- Al7 As4 B1 Sb4 in Pm: PBEsol density of states within about 0.4 eV of the Fermi level 0.067 states/eV per atom, energy of mixing from B2SbAs and Al2SbAs in the R3m structure 102.4 meV/atom
- MgZn2Cd3O6 (magnesium zinc cadmium oxide) in Cm: PBE hole mass (harmonic mean over directions) 0.306 m_e, energy of mixing from MgZn5O6 and MgCd5O6 in the Cm structure 14.15 meV/atom
- Ge1 N8 Si5 in I-4, neutral silicon vacancy (V_{Si}) (site 2 of 2), relative to the pure elements, supercell of 28 atoms: PBE defect formation energy 9.7 eV
- Co2RuNi2Si10 (cobalt ruthenium nickel silicide) in Imm2: PBE energy of formation -0.4 eV per atom
- Ga2AlN3 (gallium aluminum nitride) in P3m1, neutral gallium vacancy (V_{Ga}) (site 4 of 4), relative to the pure elements, supercell of 48 atoms: PBEsol defect formation energy 7.4 eV
- GeSi3O8 in Cmmm, neutral O vacancy (site 3 of 3), 24-atom cell: HSE06 theoretical widest gap near the Fermi level 4.888 eV, theoretical gap between filled and empty levels 4.888 eV
- As1 Nb2 P1(010) slab in Pc, 14.3-Å-thick slab: WC ionization potential 3.9 eV
- CoB (cobalt boride) in Pnma, (010) face, 7.6-Å-thick slab: PBEsol (remark: doubtful) density of states within about 0.2 eV of the Fermi level 0.311 states/eV per atom
- Ge3 N4, (0001)-oriented slab, thickness t ≈ 8 Å: LDA electron affinity 5.6 eV
- CoNiSi2 (cobalt nickel silicide) in Pmc2_1, (010) face, 17.3-Å-thick slab: PBEsol work function 4.3 eV
- K4HgP2 (potassium mercury phosphide) in R-3m, (11-20) face, 11.2-Å-thick slab: HSE06@PBE electron affinity 1.8 eV
- V6BiSb3 (vanadium bismuth antimonide) in R3m: PBEsol density of states within about 0.4 eV of the Fermi level 0.869 states/eV per atom
- As1 Ga4 P3 in Amm2, neutral phosphorus vacancy (V_{P}) (site 1 of 2), relative to the pure elements, supercell of 32 atoms: PBE defect formation energy 3.1 eV
- vacancy-ordered double perovskite Cs2SnBr6 in Fm-3m: HSE06@PBE theoretical band gap 2.4 eV
- Ag3Sb (silver antimonide) in Pmmn: PBEsol density of states within about 0.2 eV of the Fermi level 0.227 states/eV per atom
- C1 Hf3 N3 Ti1(110) slab in P4mm, 6.8-Å-thick slab: PBE (remark: doubtful) density of states within about 0.2 eV of the Fermi level 0.222 states/eV per atom